Formula, Symmetry, Method, Remark, Total magnetic moment per atom [μB/atom]
Na3VSe4, P-42_1c, DFT (PBE), -, 0.00
SrLu2PtO5, P4/mbm, r2SCAN+rVV10, -, 0.00
Rb2CuFeS4, Fddd, DFT (r2SCAN), -, 0.38
URuIr2, P4/mmm, DFT (r2SCAN), -, 0.00
EuAu2F8, I422, DFT (r2SCAN), -, 0.64
BeSiF6, Fm-3m, DFT (r2SCAN), -, 0.00
Sb4Si3S12, P23, DFT (r2SCAN), -, 0.00
potassium hexahydridoaluminate, I4/mmm, DFT (r2SCAN), -, 0.00
Th2Te2BrCl3, Cm, r2SCAN+rVV10, -, 0.00
Si2O3Br2, I2_13, DFT (r2SCAN), -, 0.00
H3SBr, R3m, rev-vdW-DF2, -, 0.00
Ni2ZnSi, P2_1, DFT (r2SCAN), -, 0.00
NdSmO3, Ibca, DFT (r2SCAN), 4f moments left out, 0.00
V2Pt3, Cmmm, r2SCAN+D4, -, 0.35
NbBO4, I4_1/amd, DFT (PBE), -, 0.00
NiMn2Cr3O8, R-3m, DFT (r2SCAN), the magnetic order is undecided, 0.29
RbLiBeCl4, I-4, DFT (PBE), -, 0.00
K2MgSi, Cmcm, DFT (r2SCAN), -, 0.00
NH4HPI3, P-1, PBE+D3, -, 0.00
calcium pyroborate, P-1, DFT (r2SCAN), -, 0.00
Ca2MnAsCl3, P4/mmm, DFT (PBE), -, 0.00
TiBrClF, P42mc, r2SCAN+rVV10, the magnetic order is undecided, 0.25
Rh5Be4Si, R-3m, DFT (r2SCAN), -, 0.00
Ca2Ni3, P-3m1, DFT (r2SCAN), -, 0.00
FeIrCl6, Fdd2, r2SCAN+U+rVV10, -, 0.00
Ni2Se3, Cmc2_1, DFT (r2SCAN), the magnetic order is undecided, 0.00
Cs2SbBr6, R-3m, DFT (r2SCAN), -, 0.00
Mg2HgF6, P-31m, DFT (r2SCAN), -, 0.00
sulvanite-type copper tantalum selenide, -, DFT (r2SCAN), -, 0.00
K2BiBS4, P2_1/m, r2SCAN+rVV10, -, 0.00
Ag2CuF6, P2_1/c, DFT (r2SCAN), -, 0.11
PaPtGa, Pnma, DFT (r2SCAN), the magnetic order is undecided, 0.00